First-principles data

optB88-vdW//rev-vdW-DF2 run on Ru(tmm)(CO) adsorbed on Ru(10-11), tmm: trimethylenemethane (remark: the same calculation in rev-vdW-DF2 missed its lab check) finished: formation energy (against Ru(s), CH4(g), H2O(g) and H2(g)) = 3.61 eV